DFT results

PBEsol on r²SCAN+rVV10 geometries gives a free-standing ZrO2 slab (parent phase: polar orthorhombic Pca21, orientation: (011), cation layers: 12) (bulk polarization along c, pristine surfaces, named by the polarization of the unrelaxed slab) (remark: not checked against measurements; the film left that phase as it relaxed, and what it became depends on the search) a surface excess energy per unit area relative to the parent crystal, averaged over both sides of 1.262 J/m², an energy with respect to the bulk monoclinic (P21/c) phase of 300.7 meV per cation and a ΔE_vac (P+ surface minus P− surface) of -0.01 eV.

one-shot HSE06 on r²SCAN+rVV10 orbitals and geometries gives a T-phase (P42/nmc) Hf0.5Zr0.5O2 (100) film with 8 layers of metal ions and vacuum on both sides (Miller indices referred to a 3.6 × 3.6 × 5.2 Å cell, alternating Hf and Zr planes, under -3% biaxial strain, clean surfaces) (remark: not checked against measurements; the film left that phase as it relaxed, and what it became depends on the search) a slab excess energy over the equally strained bulk, divided by the combined area of both faces of 1.229 J/m² and a relative energy (unstrained monoclinic P21/c bulk taken as zero) of 481.3 meV per cation.

LDA on r²SCAN+rVV10 geometries predicts that a free-standing HfO2 slab (parent phase: polar orthorhombic Pca21, orientation: (101), cation layers: 8) (polar axis: c, adsorbates: none) (remark: not checked against measurements; includes the effect of the field from its faces' net charge; it may have no barrier to the lower form; only metastable) has a surface excess energy per unit area relative to the parent crystal, averaged over both sides of 2.206 J/m² and an energy with respect to the bulk monoclinic (P21/c) phase of 675.0 meV per cation.

HSE06 on r²SCAN+rVV10 geometries predicts that a free-standing (100) film of 2 cation layers cut from body-centred tetragonal (P42/mnm) AlN (Miller indices referred to a 5.3 × 5.3 × 3.1 Å cell, clean surface) (remark: not checked against measurements; the film left that phase as it relaxed, and what it became depends on the search) has a surface excess energy per unit area relative to the parent crystal, averaged over both sides of 1.343 J/m², an energy relative to bulk wurtzite (P63mc) of 751.4 meV per cation and a magnitude of the vacuum-level offset between the two faces of 0.00 eV.